Simulation summary

monoclinic SrCuBiSe3 in P21/m, No. 11
functional: PET-OMAD-S+D3(BJ) (machine-learned potential)
formation energy: -0.86 eV/atom